Calculated properties

| Formula | Symmetry | System | Method | Remark | Isotropic ⁸⁷Sr hyperfine coupling a [MHz] | Axial ⁸⁷Sr hyperfine coupling b (A∥ = a + 2b) [MHz] |
|---|---|---|---|---|---|---|
| tetragonal SrTiO3 | I4/mcm | titanium–oxygen divacancy (Vac_{Ti}–Vac_{O}), charge -1, spin 1/2, on the O site with 4 Sr and 2 Ti at a mean 2.49 Å, about C1 symmetry, nucleus: Sr with 12 O at 2.64 to 3.02 Å, 3.02 Å from the atom with the most spin | r2SCAN on HSE06 geometries | this charge is never the stable one; some of the distortion may be the host's own; the isotropic part lacks core polarization | 0.91 | -0.21 |